Simulation summary

Compound & Case & Method & Remark & Initial-state adsorption energy ΔE$_{ads}$ (negative if energetically favourable) [eV] \\
\hline
α-cristobalite SiO2(101) with 4.9 single silanols per nm² & reaction O-SiH(NMe2)2* + NH2 → O-SiH(NMe2)(NMeCH2)* + NH3 (hydrogen abstraction by a radical; following O-H* + SiH(NMe2)3 → O-SiH(NMe2)2* + HNMe2; the grafted Si is bonded to one O of the surface), 1.63 nm² cell & RPBE//r2SCAN+rVV10 & not checked against measurements; no other adsorption site was searched & -0.04 \\